Computed values

unterminated 4H-SiC(11-20) surface, surface C atom (bonded to 3 Si, and to Zn of the adsorbate; level with the adsorbate-free surface's top heavy atom; one of 2 alike) beside reacted ZnEt2 (split into C2H5Zn (on C and Si) and C2H5 (on Si)), adsorbed at a surface density of 0.93 × 10¹⁴ per cm² / HSE06 ΔSCF on r2SCAN+rVV10 geometries (remark: its lab check passed, but had no case like this; other products may be lower) / EB(C 1s) (adsorbate-free surface E_vac = 0, calibrated to one experimental line): 287.82 eV / ΔEB(C 1s) relative to the substrate line: -0.07 eV
amorphous HfO2 with a surface fluorine density of 6.7 nm⁻², C atom (bonded to 3 H and C) of intact adsorbed acetic acid, adsorbed at a surface density of 0.84 × 10¹⁴ per cm² / r2SCAN ΔSCF on r2SCAN+rVV10 geometries (remark: its lab check passed, but had no case like this; one small patch, and a learned potential made the glass; the surface is metastable, as it has a lower form; at best metastable, as a reacted form is lower; a bond of the surface opens) / EB(C 1s) (adsorbate-free surface E_vac = 0, calibrated to one experimental line): 291.59 eV
clean (100) surface of MgO, C atom (bonded to 3 H and C; one of 4 alike) of intact adsorbed SiH2(NEt2)2, adsorbed at a surface density of 0.57 × 10¹⁴ per cm² / PBEsol ΔSCF on r2SCAN+rVV10 geometries (remark: its lab check passed, but had no case like this) / EB(C 1s) (adsorbate-free surface E_vac = 0, calibrated to one experimental line): 289.50 eV
α-cristobalite SiO2(101) surface with 4.9 single silanol groups per nm², C atom (bonded to 2 N and C; one of 2 alike) of intact adsorbed bis(N,N'-diisopropylacetamidinato)magnesium, adsorbed at a surface density of 0.61 × 10¹⁴ per cm² / r2SCAN ΔSCF on r2SCAN+rVV10 geometries (remark: its lab check passed, but had no case like this; at best metastable, as a reacted form is lower) / EB(C 1s) (adsorbate-free surface E_vac = 0, calibrated to one experimental line): 291.81 eV
clean monoclinic ZrO2(-111) surface, C atom (bonded to H, C and 2 Co) of intact adsorbed dicobalt hexacarbonyl tert-butylacetylene, adsorbed at a surface density of 0.75 × 10¹⁴ per cm² / HSE06 ΔSCF on r2SCAN+rVV10 geometries (remark: its lab check passed, but had no case like this; at best metastable, as a reacted form is lower; less sure, as electrons probably drifted into a level that the hole pulls down) / EB(C 1s) (adsorbate-free surface E_vac = 0, calibrated to one experimental line): 288.69 eV
clean (110) surface of GaAs, C atom (bonded to 3 H and C; 2.7 Å above the adsorbate-free surface's top heavy atom) of intact adsorbed AlEt3, adsorbed at a surface density of 0.74 × 10¹⁴ per cm² / HSE06 ΔSCF on r2SCAN+rVV10 geometries (remark: its lab check passed, but had no case like this; partly dissociated, with a bond stretched by over 18%) / EB(C 1s) (adsorbate-free surface E_vac = 0, calibrated to one experimental line): 289.94 eV
bare GaN(10-10), C atom (bonded to O and 2 C) of intact adsorbed acetylacetone (enol), coverage 1.01 per nm² / HSE06 ΔSCF on r2SCAN+rVV10 geometries (remark: its lab check passed, but had no case like this; at best metastable, as a reacted form is lower; less sure, as electrons probably drifted into a level that the hole pulls down) / EB(C 1s) (adsorbate-free surface E_vac = 0, calibrated to one experimental line): 292.12 eV
Ru(0001) surface with a 1/4 ML p(2×2) oxygen adlayer in hcp hollow sites, C atom (bonded to F, and to 3 Ru of the surface) of intact adsorbed CF, adsorbed at a surface density of 0.99 × 10¹⁴ per cm² / r2SCAN ΔSCF on r2SCAN+rVV10 geometries (remark: its lab check passed, but had no case like this; at best metastable, as a reacted form is lower) / C 1s core-level binding energy relative to EF (calibrated against one experimental peak): 284.92 eV